DFT results

Within PBEsol ΔSCF on r2SCAN+rVV10 geometries, a Co atom (in C6H5CoO; bonded to 6 C, and to Ti of the surface) of the adsorbed product of the step CoCp(CO)2 → Co(C5H5)(CO)* + CO* on bare TiN(100) surface (at a coverage of 0.86/nm²) (remark: its lab check passed, but had no case like this; its calibration, in a metal, may not carry over; the product may have lower forms; less sure for a transition metal in a compound) is found to have a Co 2p3/2 binding energy (referenced to the Fermi level, calibrated to one measured line) of 778.73 eV.
The reaction O-H* + POCl3 → O-POCl2* + HCl (first ligand exchange) on α-cristobalite SiO₂(101) with a single-silanol density of 4.9 nm⁻² (slab area 1.63 nm² per cell) was studied in transition-state theory on HSE06-D3(BJ)//r2SCAN+rVV10 (remark: r2SCAN+rVV10 missed its lab check on barriers), where its log10 of the reaction rate per free site (s⁻¹) from the gas phase at 1 Torr and 100 °C equals -12.0, its log10 of the reaction rate per free site (s⁻¹) from the gas phase at 1 Torr and 200 °C equals -9.5, its log10 of the reaction rate per free site (s⁻¹) from the gas phase at 1 Torr and 300 °C equals -7.8, its log10 of the reaction rate per free site (s⁻¹) from the gas phase at 1 Torr and 400 °C equals -6.6, its common logarithm of the rate coefficient in s⁻¹ for reaction from the adsorbed state at T = 100 °C equals -9.4 and its common logarithm of the rate coefficient in s⁻¹ for reaction from the adsorbed state at T = 200 °C equals -5.0.
Within B3LYP-D4/C-PCM, the second transition state in the aqueous cleavage of the Si-O bond of Si(NH2)3-OSiH3 (a cluster model of silicon oxynitride) by water (helped by NH3) (3 further explicit waters, etchant at 1 mol/L, associative path; at this point: H transfer) is found to have a d(Si–O) for the bond to the leaving group of 1.783 Å and an abs(ν_imag) of 1023 cm-1.
Within LDA on r2SCAN+rVV10 geometries, a shorted capacitor of polar (Pca21) Hf0.5Zr0.5O2 (001) between N-ended TiN(111) electrodes (10 cation planes thick, ordered alloy, rock-salt TiN strained to fit the film, abrupt single-domain model, polarization counted from cubic fluorite) (remark: the same calculation in HSE06 missed its lab check; an electrode reconstructed) is found to have a conduction-band offset from the electrode Fermi level (P away from the interface) of 2.28 eV, an E_C − E_F at the interface that the polarisation points towards of 3.81 eV, a hole injection barrier at the electrode from which the polarization points away of 1.72 eV and a Φ_p (P pointing toward the interface) of 0.20 eV.